Simulation summary

formula & system & method & remark & result \\
\hline
a-Si3N4 with an areal density of 4.3 per nm² for NH2 and 4.3 per nm² for NH & reaction N-H* + MoCl5 → N-MoCl4* + HCl at a full inhibitor layer of 2,2,6,6-tetramethyl-3,5-heptanedione (enol) (bound by Hthd + NH2* → C11H19O2* + NH3; 1.7 per nm²), 1.16 nm² surface unit cell, gas-phase pressure of 10 Pa & transition-state theory on r²SCAN+rVV10 & not checked against measurements; a higher saddle may lie on the way; from a constrained structure, not a true saddle; its edge-sharing tetrahedra may be unusually reactive; its electronic state is in doubt; one patch of a glass that a learned potential made; the by-product is still bonded; the slab has a lower form; with estimated vibrations & log10 of the net rate per site in s⁻¹, ignoring competing reactions (250 °C) -11.7; log10 of the net rate per site in s⁻¹, ignoring competing reactions (400 °C) -9.5; log10 of the net rate per site in s⁻¹, ignoring competing reactions (550 °C) -8.2 \\
amorphous SiO2 with 4.1 OH per 100 Å² of surface & reaction [C4H9O3P]H* + HfCp2Me2 → [C4H9O3P]Hf(C5H5)2Me* + CH4 (HfCp2Me2 = bis(cyclopentadienyl)dimethylhafnium) at a full inhibitor layer of butylphosphonic acid (bound by BuPO3H2 + OH* → PC4H10O3* + H2O; 3.4 per nm²), less one molecule per cell,, 1.45 nm² surface unit cell, gas-phase pressure of 10 Pa & transition-state theory on HSE06-D3(BJ)//r²SCAN+rVV10 & not checked against measurements; one patch of a glass that a learned potential made; the slab has a lower form; with estimated vibrations & log10 of the net rate per site in s⁻¹, ignoring competing reactions (150 °C) -1.2; log10 of the net rate per site in s⁻¹, ignoring competing reactions (250 °C) -1.4; log10 of the net rate per site in s⁻¹, ignoring competing reactions (350 °C) -1.5 \\